Computed values

Formula & System & Theory & Remark & Result \\
\hline
the reaction CH3CH2C(C)O* + O* → CH3CHC(C)O* + OH* on Mo(321) & - & rev-vdW-DF2 & not checked against measurements & reaction energy at infinite separation of the adsorbed species 0.54 eV \\
the reaction cyclo[C(C(C)(CH3))CHCHC(CO)CHCH]* + O* → cyclo[C(C(C)(CH2))CHCHC(CO)CHCH]* + OH* on Ru(10-11) & - & RPBE//rev-vdW-DF2 & not checked against measurements & reaction energy at infinite separation of the adsorbed species 0.54 eV \\
reaction Rh(PF3)* → Rh* + PF3* on Rh(111) precovered with 3.0 PF3 per nm² & slab area 1.01 × 10⁻¹⁴ cm² per cell & rev-vdW-DF2 & this method puts whole depositions too far uphill & reaction energy at infinite separation of the adsorbed species -0.11 eV \\
CCHCHCCCHO(a) → CCHCHCCCO(a) + H(a) on the Ir(211) facet & - & rev-vdW-DF2 & not checked against measurements & reaction energy at infinite separation of the adsorbed species -0.14 eV \\
amorphous SiO2 film surface with an areal OH density of 4.1/nm² & reaction MoOF4 → MoOF3* + F* at a full inhibitor layer of bis(dimethylamino)dimethylsilane (bound by SiMe2(NMe2)2 + H* → SiC4H12N* + C2H7N; 2.1 per nm²), 1.45 nm² of surface per supercell & optB88-vdW//r2SCAN+rVV10 & not checked against measurements; a product has no bond to the surface, and might desorb; one patch of a glass that a learned potential made; the slab has a lower form & ΔE_rxn (separated reactants → adsorbed products) -0.78 eV \\
H-terminated Co(0001) with one H atom in every fcc hollow & reaction aniline → NHPh* + H* (by N-H scission), 0.84 nm² of surface per supercell & optB88-vdW//r2SCAN+rVV10 & not checked against measurements & ΔE_rxn (separated reactants → adsorbed products) 1.20 eV \\
dissociation of Ta(NH)Cl3* into TaNCl3* and H* on N-terminated ε-TaN(10-11) & - & RPBE//rev-vdW-DF2 & this method puts whole depositions too far uphill & reaction energy at infinite separation of the adsorbed species -0.82 eV \\
amorphous HfO2 film surface with an areal OH density of 6.7/nm² & reaction [C4H9S]* + HfCl4 → Cl* + [C4H9S]HfCl3 at a full inhibitor layer of butanethiol (bound by BuSH + OH* → C4H9S* + H2O; 3.3 per nm²), less one molecule per cell,, 1.19 nm² of surface per supercell & r2SCAN+rVV10 & not checked against measurements; one patch of a glass that a learned potential made; the separated products may be too high & ΔE_rxn (separated reactants → separated products) 0.55 eV \\
a-Si3N4 with 4.3 NH2/nm² and 4.3 NH/nm² & reaction N-H* + Hf(NMe2)4 → N-Hf(NMe2)3* + HNMe2 (Hf(NMe2)4 = tetrakis(dimethylamido)hafnium) at a full inhibitor layer of HCOOH (bound by HCOOH + NH2* → CHO2* + NH3; 4.3 per nm²), 1.16 nm² of surface per supercell & HSE06-D3(BJ)//r2SCAN+rVV10 & not checked against measurements; its edge-sharing tetrahedra may be unusually reactive; one patch of a glass that a learned potential made; the separated products may be too high; the slab has a lower form & ΔE_rxn (separated reactants → separated products) -1.06 eV \\
bond scission in SiI2* yielding SiI* + I* on TiSi2(111) (Strukturbericht C54, Si-terminated, 17.6 preadsorbed Si* per nm²) & slab area 1.36 × 10⁻¹⁴ cm² per cell & r2SCAN+rVV10//rev-vdW-DF2 & not checked against measurements; the surface itself rearranges; the layer rearranges into a lower form than its reference; the layer has a lower arrangement that the search missed; the search may have missed a lower arrangement of the layer & reaction energy at infinite separation of the adsorbed species -0.45 eV \\
clean (110) surface of tungsten & reaction Si(OH)(OtBu)3 → C12H27O4Si* + H* (by C-H scission; Si(OH)(OtBu)3 = tris(tert-butoxy)(hydroxy)silane), 1.13 nm² of surface per supercell & optB88-vdW//r2SCAN+rVV10 & not checked against measurements & ΔE_rxn (separated reactants → adsorbed products) -2.05 eV \\
hydrogenated silicon nitride glass (SiN:H, H atomic fraction 20%) represented by Si44N62H26 & reaction Si-H + HF → Si-F + H2 of one molecule with one Si-H bond, scissile bond 1.49 Å, one site picked for low product energy, Si reaction center bound to 1 H and 3 N, departing H bound to 1 Si & rev-vdW-DF2 on r2SCAN+rVV10 geometries & the same calculation in r2SCAN+rVV10 missed its lab check on reaction energies; the glass is a bond-switching model & E_products − E_reactants (free molecule and empty glass as reactants, byproduct removed to the gas phase) -1.56 eV \\